First-principles data

Within HSE06, neutral Ca on the I site (Ca_{I}) (site 1 of 2) in Ca2 Hg1 I4 (R-3m) (28-atom cell, μi = μi(pure element)) (remark: doubtful: it includes the strain energy of another functional's geometry) is found to have an E_f of 4.62 eV. Within r2SCAN+rVV10, the (100) surface of SrNbO3 (Pnma) (11.3 Å film) is found to have a WF of 2.87 eV. Within r2SCAN+rVV10, substitutional Bi on the Ta site (Bi_{Ta}) in Hf3 Mn4 Ta1 (P4/mmm) (1-in-4 replacement) (remark: doubtful) is found to have a M_tot per cell of 18.73 μB. the (110) Ag1 La1 Zn2 surface (Fm-3m) (12.1 Å thick film) was studied in r2SCAN+SOC, where its calculated band gap equals 0.00 eV. the (11-20) Cu1 Si1 Y1 surface (P6_3/mmc) (8.2 Å thick film) was studied in r2SCAN+D3(BJ)-ATM, where its WF equals 3.67 eV. Within PET-OMAD-S (machine-learned potential), Cl6 Cs1 Pb1 Tl1 (P312) (remark: without LO-TO splitting) is found to have a highest Γ-point phonon frequency of 232 cm^-1. Within vdW-DF2, a freestanding sheet of Hf4 S8 Te2 Zr1 (C2/m) (N = 2 layers) (remark: doubtful: the gap is so narrow that the bands may be crossed or inverted) is found to have a calculated minimum direct band gap of 0.101 eV. Within SOGGA, MnFe3Ni (I4mm) is found to have a magnetic moment of 1.69 μ_B/atom. Within PBEsol, the neutral Ag vacancy (V_{Ag}) (site 1 of 3) in Ag3 Al3 Co1 (R3m) (28 atoms/cell) (remark: doubtful: the cells may differ in a second way, such as a distortion that only some of them made, so their differences needn't come from the stated change) is found to have a maximum host-atom displacement Δr_max of 0.209 Å. the (101) Ti1 Zn3 Zr2 surface (P4/mmm) (12.2 Å thick film) was studied in HSE06, where its density of states N(E) averaged over approximately EF ± 0.2 eV equals 0.658 states/eV per atom. the (110) Al1 Li1 Mo1 Os1 surface (F-43m) (8.5 Å thick film) was studied in MS-PBEl, where its density of states N(E) averaged over approximately EF ± 0.2 eV equals 0.678 states/eV per atom. Within HSE06, a (100)-oriented film of Hf1 O1 Ti2 (slab thickness of about 9 Å, surface indexed in the ordered cell) is found to have a WF of 4.05 eV. the (110) Co1 Sn4 surface (Ccce) (10.9 Å thick film) was studied in HSEsol (remark: doubtful: it includes the strain energy of another functional's geometry), where its surface energy per unit area equals 0.82 J/m². the (100) Ba1 Ge3 Rh1 surface (I4mm) (4.5 Å thick film) was studied in LDA, where its density of states N(E) averaged over approximately EF ± 0.2 eV equals 0.719 states/eV per atom. Ru substituting for Ge in ilmenite-type MgGeO3 (R-3) (25% Ru) was studied in rSCAN, where its M_tot per cell equals 2 μB and its highest spin magnetic moment among all atomic sites equals 1.548 μB. Within MACE-MPA-0 (machine-learned potential), Te substituting for S in Ag2HgSiSSe3 (Cm) (1 in 4) is found to have an energy of substitution of 0.50 eV.